We ran rev-vdW-DF2 on rock salt RbI (Fm$\bar{3}$m) and found that its hole mass (harmonic mean over directions) is 0.975 m_e.
We ran r²SCAN on calcite-type ScBO$_3$ (remark: doubtful) and found that its hole mass (harmonic mean over directions) is 1.763 m_e.
When rhombohedral B$_6$P (R$\bar{3}$m) ((0001) plane strained biaxially by +2.4%) is calculated with GGA-PBEsol (remark: doubtful), the hole mass (harmonic mean over directions) is 0.704 m_e.
We ran GGA-PBEsol on hexagonal InCu$_2$Sn (P$\bar{6}$m2) (using the AgCu$_2$Sn cell parameters) and found that its mean distance to the nearest neighbour is 2.520 Å and its mean distance from the In site to its 6 nearest neighbours is 2.647 Å.